DFT results

According to optB88-vdW, a (100)-oriented surface of TiNb3C2N2 [I4/mmm] (8.8-Å-thick slab) (remark: doubtful: it includes the strain energy of another functional's geometry) has a surface energy σ of 1.73 J m-2.